First-principles data

crystal; space group; functional; reflectance (λ = 450 nm) [%]; reflectance (λ = 550 nm) [%]; reflectance (λ = 633 nm) [%]; reflectance (λ = 650 nm) [%]
Ba₃Ag₉Al₂; Immm, no. 71; r2SCAN meta-GGA; 57; 61; 63; 64
FeCo₆Ga; P6̄m2, no. 187; r2SCAN meta-GGA; 65; 63; 63; 64
MgRu₂P₂; I4/mmm, no. 139; r2SCAN meta-GGA; 45; 41; 40; 40
Rh₆In₂C; Fm3̄m, no. 225; r2SCAN meta-GGA; 57; 67; 64; 64
Ba₃Pd₃Sn; Cmcm, no. 63; r2SCAN meta-GGA; 42; 45; 43; 44
La₃PdAg₂In₃; P6̄2m, no. 189; r2SCAN meta-GGA; 50; 56; 55; 55
Ta2NbAu; P4/mmm; r2SCAN meta-GGA; 53; 53; 60; 60
HfRhIr₂; P4/mmm, no. 123; r2SCAN meta-GGA; 45; 53; 57; 58